First-principles data

LDA gives H2Pb2Se2BrCl in Cm, No. 8 (remark: doubtful: it includes the strain energy of another functional's geometry) an E_form of -0.57 eV/atom.